Calculated properties

AM05 gives Ga2AlSb3 (space group F222) a computed band gap of 0.00 eV.
PBEsol+DMFT gives iron(III) tantalate (space group I$\bar{4}$m2, tetragonal) (-3.6% biaxial strain in the (001) plane) a computed band gap of 1.34 eV.
HSE06+D3(BJ) predicts that titanium disulfide (space group P6$_{3}$mc, hexagonal) has a computed band gap of 0.54 eV. As measured, TiS2 (CdI2 type, P-3m1) has a band gap of 0.3 eV (single crystal).
DFT-HSE06 gives Ga3C (space group R-3m) (on the lattice of Al3C) a computed band gap of 0.00 eV.
HISS predicts that Ni$_{2}$C (space group P$\bar{6}$2m, hexagonal) (on the lattice of Ni2B) has a computed band gap of 0.00 eV.
DFT-HSE06 gives SnHg2TeSSe (space group P21) a computed band gap of 1.48 eV.
PBE0-1/3 predicts that MgAl2SnO6 (space group R3) has a computed band gap of 6.74 eV.
HSE12 predicts that Sr$_{2}$BiCl (space group R$\bar{3}$m, rhombohedral) has a computed band gap of 1.34 eV.